With r²SCAN, we obtain for v_{P}^0 (site 2 of 2) in LaYP2O8 (I-4m2, No. 119) (periodic cell with 36 atoms) (remark: doubtful) a largest local spin magnetic moment μ_spin of 1.177 Bohr magnetons. With AM05, we obtain for a neutral C-on-Si antisite in 3C-SiC (F-43m) (54-atom cell, C-rich) (remark: doubtful: it includes the strain energy of another functional's geometry) a defect formation energy of 2.90 eV. Calculations on Al5BN6 (P-62m, No. 189) with r²SCAN+rVV10 yield a Hill shear modulus of 51.86 GPa and a modulus of elasticity (Hill average) of 134.1 GPa. Calculations on the (110) surface of YHg (Pm-3m) (15.6 Å film) with LDA (VWN) yield a calculated bandgap of 0.00 eV. With PBEsol, we obtain for RuCo3Ni2 (Pmmm) (remark: without LO-TO splitting) a highest Γ-point phonon frequency of 266 1/cm. With r²SCAN+D3(BJ), we obtain for copper monoxide (101) (P42/mmc, No. 131) (7.6 Å thick film) (remark: doubtful: it includes the strain energy of another functional's geometry) a surface energy γ of 1.06 J/m². Calculations on ZnAl2Se4 (I-4) with PBE yield an ε(0) of 9.2. Calculations on TiPt3Si4 (Pm, No. 6) with PBE yield an average DOS within approximately ±0.4 eV of the Fermi level of 0.505 states/eV per atom. With PBE, we obtain for v_{C}^0 in hafnium(IV) carbide (P63/mmc, No. 194) (periodic cell with 32 atoms) a mean outward NN displacement Δr around the defect of 0.045 Å and a maximum host-atom displacement of 0.096 Å. Calculations on Sb substituting for Te in MnTe (P63/mmc) (1 in 16) with LDA yield an a of 4.006 Å, a lattice parameter c of 5.140 Å, a mean distance between the dopant and its 6 nearest neighbours of 2.647 Å and a relative variation of the volume per atom of -2.583 %. With LDA, we obtain for Pd3PtGe2Si2 (Cm) a crystal density of 9.938 g/cm³, a mean nearest-neighbour distance of 2.431 Å, an a of 12.11 Å, a b-axis lattice constant of 7.060 Å, a lattice parameter c of 5.598 Å and a β (conventional cell) of 90.23 degrees. Calculations on orthorhombic zinc germanium dinitride (100) (Pna21, No. 33) (11.0 Å thick film) with PBE yield a surface energy γ of 1.53 J/m². Calculations on Cs2RbI3 (110) (I4/mmm, No. 139) (7.5 Å thick film) with PBEsol yield a calculated bandgap of 3.97 eV. Calculations on v_{Pb}^0 in rock-salt lead monoselenide (Fm-3m, No. 225) (periodic cell with 32 atoms) with LDA yield a total magnetic moment per cell of 0.000 Bohr magnetons and a largest local spin magnetic moment μ_spin of 0.000 Bohr magnetons. Calculations on tetragonal barium iron arsenide (101) (7.6 Å thick film) with r²SCAN (remark: doubtful) yield an average DOS within approximately ±0.2 eV of the Fermi level of 0.918 states/eV per atom. Calculations on titanium(III) nitride (110) (10.4 Å thick film) with PBEsol yield an average DOS within approximately ±0.2 eV of the Fermi level of 0.452 states/eV per atom. With LDA, we obtain for a sheet of PbSn3O4 (Pmm2) (2 layers) (remark: doubtful) an ionization energy of 5.22 eV. With PBE, we obtain for N_{O} in rutile iridium(IV) oxide (1-in-16 replacement) (remark: doubtful: the average over energy may be far from the value at the Fermi level itself, and can even change the other way) an average DOS within approximately ±0.4 eV of the Fermi level of 0.467 states/eV per atom. Calculations on C1b MnPtSb (110) (6.6 Å thick film) with CHGNet 0.3.0 (machine-learned potential) yield a surface energy γ of 0.54 J/m². Calculations on Sc3Ga5BAl3N12 (P31m, No. 157) with r²SCAN yield an a of 5.518 Å, a lattice parameter c of 10.31 Å, a crystal density of 4.540 g/cm³, a mean nearest-neighbour distance of 1.874 Å and an average distance between Ga and its 4 nearest neighbours of 1.974 Å. Calculations on a neutral Ta-on-Zr antisite in ZrTaC2 (P4/mmm) (32-atom cell, from the pure elements) with LDA (remark: doubtful: it includes the strain energy of another functional's geometry) yield a defect formation energy of 0.68 eV. With CHGNet 0.3.0 (machine-learned potential), we obtain for zinc-blende cadmium monosulfide (110) (14.4 Å thick film) a surface energy γ of 0.23 J/m². With r²SCAN+D3(BJ)+SOC, we obtain for a neutral C vacancy in HfZrC2 (R-3m) (28-atom cell, from the pure elements) a defect formation energy of 1.64 eV. With r²SCAN+D3(BJ), we obtain for wurtzite magnesium selenide (10-10) (P63mc, No. 186) (11.0 Å thick film) an electron affinity χ of 3.27 eV.